Computed values

When the Si vacancy in the terminating Si layer of C11b MoSi2(112) (top atoms shifted to the lowest form found in the cut's own cell) is calculated with r²SCAN (remark: not checked against measurements; may depend on the cell's size; this form of the face wouldn't be stable in equilibrium), the Vineyard attempt frequency (across [11-1]) is 3.9 THz and the magnitude of the saddle's imaginary frequency (across [11-1]) is 3.1 THz.